{"compound": "amorphous Al2O3 with 7.2 OH per nm²", "system": "surface O atom (bonded to H and 2 Al; donating an H bond to O; 2.5 Å below the adsorbate-free surface's top heavy atom) beside the adsorbed product of the step O-H* + Si2Cl6 → O-Si(SiCl3)Cl2* + HCl (SiCl3 = trichlorosilyl), coverage 0.90 per nm²", "method": "r2SCAN+rVV10", "remark": "one small patch, and a learned potential made the glass; the surface is metastable, as it has a lower form; the product may have lower forms", "bonded O–H distance [angstrom]": 1.03, "distance from O to its nearest bonded Al neighbour [angstrom]": 1.78, "longest O–Al bond length [angstrom]": 1.80, "donated H-bond length (H···O) [angstrom]": 1.54}
{"compound": "hydroxylated (0001) slab of wurtzite ZnO (bridging OH: 5.6 nm⁻²)", "system": "O atom (in HO2; bonded to H and O, and to Zn of the surface; donating an H bond to O) of the adsorbed product of the step OH* + H2O2 → OOH* + H2O, adsorption density 0.92 nm⁻²", "method": "r2SCAN+rVV10", "remark": "the slab has an unscreened polarization field; the product may have lower forms", "bonded O–H distance [angstrom]": 1.04, "r(O-O) [angstrom]": 1.48, "adsorbate–surface O–Zn bond length [angstrom]": 2.04, "donated H-bond length (H···O) [angstrom]": 1.49, "Δz above the uppermost heavy atom of the adsorbate-free surface [angstrom]": 0.5}
{"compound": "low-cristobalite SiO2 (101) facet terminated by single silanols at 4.9/nm²", "system": "surface O atom (bonded to H and Si, and to Ga of the adsorbate; donating an H bond to O; 0.1 Å below the adsorbate-free surface's top heavy atom) beside intact adsorbed GaBr3, adsorption density 0.61 nm⁻²", "method": "r2SCAN+rVV10", "bonded O–H distance [angstrom]": 0.98, "bonded O–Si distance [angstrom]": 1.68, "bond length between surface O and adsorbate Ga [angstrom]": 2.01, "donated H-bond length (H···O) [angstrom]": 2.04}
{"compound": "hydroxylated monoclinic HfO2(001), with 7.6 bridging OH per nm²", "system": "O atom (bonded to H and O, and to Hf of the surface) of intact adsorbed H2O2, coverage 0.95 per nm²", "method": "r2SCAN+rVV10", "bonded O–H distance [angstrom]": 0.97, "r(O-O) [angstrom]": 1.47, "adsorbate–surface O–Hf bond length [angstrom]": 2.37, "Δz above the uppermost heavy atom of the adsorbate-free surface [angstrom]": 0.9}
{"compound": "hydroxyl-terminated beta-Ga2O3 (010) surface carrying 5.8 OH/nm² at terminal sites and 5.8 OH/nm² at bridging sites", "system": "surface O atom (bonded to H and Ga, and to Al of the adsorbate; 0.1 Å below the adsorbate-free surface's top heavy atom; one of 2 alike) beside the adsorbed product of the step O-H* + AlCl3 → O-AlCl2* + HCl, adsorption density 0.73 nm⁻²", "method": "r2SCAN+rVV10", "remark": "the product may have lower forms", "bonded O–H distance [angstrom]": 0.96, "bonded O–Ga distance [angstrom]": 1.91, "bond length between surface O and adsorbate Al [angstrom]": 1.86}